First-principles data

Crystal & Symmetry & Case & Theory & Result \\
\hline
Sn$_{3}$SSe$_{5}$ & R3, no. 146 & biaxially strained by +0.75% in the (0001) plane & PBE+D3(BJ) & out-of-plane strain ε$_{⊥}$ for the (0001) orientation -0.862 % \\
SnSiO$_{4}$ & C2/m, no. 12 & - & LDA & electron effective mass 0.54 m₀ \\
Al$_{3}$NiRhCo & P3m1, no. 156 & in the IrRhNiAl$_{3}$ lattice & PBEsol & total magnetic moment per atom 0.1 μB per atom \\
LiBiBr4 & - & sheet, -0.5% biaxial strain in its plane & PBE & directionally averaged hole effective mass (harmonic mean) 1.205 m₀; energy relative to the unstrained structure 0.200 meV atom⁻¹; average in-plane stress (tensile positive) -0.116 N/m \\